SiSn (Fm-3m)
functional: TPSS
remark: doubtful
average DOS within approximately ±0.2 eV of the Fermi level: 0.514 states/eV per atom